Calculated properties

DFT-HSE06 predicts that lanthanum indium telluride (La3InTe6) (P21212, No. 18) has a calculated bandgap energy of 0.83 eV.